DFT results

## K4 O5 Pd2 S1 (Cm)
SevenNet-l3i5 (machine-learned potential) results
remark: doubtful: the cell and its end members may not have kept one structure
mixing enthalpy with respect to C2/m K2PdO3 and C2/m K2PdS3: 48.54 meV per atom